Computed values

| Crystal | Space group | Case | Method | E_strained − E_unstrained [meV atom⁻¹] | Average in-plane stress (tensile positive) [GPa] |
|---|---|---|---|---|---|
| hexagonal MnAl5 | P-62m, hexagonal | +1% biaxial strain in the (0001) plane | PET-OMat-S (machine-learned potential) | 1.551 | 1.648 |
| hexagonal SiSn | P63mc, hexagonal | +1% biaxial strain in the (0001) plane | DFT (PBEsol) | 2.357 | 1.377 |
| hexagonal BaMgPH | P63mc, hexagonal | -2% biaxial strain in the (0001) plane | PBEsol+D3(BJ)+SOC | 6.113 | -2.334 |
| HgGa4P4Se | R3m | +1.5% biaxial strain in the (0001) plane | r2SCAN meta-GGA | 5.012 | 2.395 |